{"compound": "HfNiP(010) surface", "space_group": "Pnma", "system": "d_slab = 5.5 Å", "method": "GGA-PBEsol", "D(E) averaged from about 0.2 eV below to about 0.2 eV above E_F [states/eV per atom]": 0.806}
{"compound": "Cu2SnP2(10-11) surface", "space_group": "P-3m1", "system": "d_slab = 8.8 Å", "method": "HISS", "D(E) averaged from about 0.2 eV below to about 0.2 eV above E_F [states/eV per atom]": 0.298}